First-principles data

SOGGA predicts that TiZrSb (I4/mmm, #139) has an average DOS within approximately ±0.4 eV of the Fermi level of 0.883 states/eV per atom. HSE06+BSE predicts that SiO2 (P21/c) (-2.4% biaxial strain in the (001) plane, other dimensions held) has a ground-state direct-exciton binding energy of 1.220 eV and a refractive index n at 589 nm with electron-hole interaction of 1.563. As measured, unstrained SiO2 (quartz) has a refractive index of 1.544 (at 589 nm, single tabulated index). As measured, unstrained SiO2 (α-quartz, P3121) has an exciton binding energy of 0.6 eV (single crystal, approximate, absorption edge minus first exciton peak). PET-OMat-S (machine-learned potential) gives Cs2AuH5 (I4mm, #107) a compression modulus of 10 GPa. HSE12+SOC predicts that Y2S3 (R-3) (on the lattice of Sc2S3) has a calculated minimum direct energy gap of 3.552 eV. As measured, unstrained Y2S3 (monoclinic, P21/m) has a band gap of 2.58 eV. MACE-MPA-0 (machine-learned potential) gives Mg3MnFe2Pt6 (Cmmm, #65) (remark: not the ground state) a transverse elastic wave velocity in the polycrystal of 2.330 km/s and a Θ_D (elastic) of 313.3 K. r2SCAN+rVV10 gives Cu2WBr6 (R-3, #148) a net magnetic moment μ of 0.22 μB per atom. DFT (r2SCAN) gives BaSI (Immm, #71) a volumetric mass density of 4.111 g/cc, a mean NN distance of 2.950 Å, a lattice parameter a of 4.555 Å, a unit-cell parameter b of 6.873 Å, a c of 15.29 Å and an average distance from the S site to its first coordination shell of 2.120 Å. hybrid DFT (HSE06) predicts that ZrGa2 (Cmcm, #63) has an average DOS within approximately ±0.2 eV of the Fermi level of 0.491 states/eV per atom. AM05 gives Zn3HgSSeTe2 (Cm, #8) an E_f of -0.43 eV per atom. PET-OMat-S (machine-learned potential) predicts that Al3P2As (Imm2) (at 3 GPa) has a volume per atom of 20.9 Å^3/atom. rVV10 gives WHfS4 (P-6m2, #187) an average DOS within approximately ±0.2 eV of the Fermi level of 0.231 states/eV per atom. r2SCAN+rVV10 gives Hf2HgI2Br2 (C2/m, #12) (remark: doubtful) a m_h* (harmonic average over directions) of 1.025 m₀.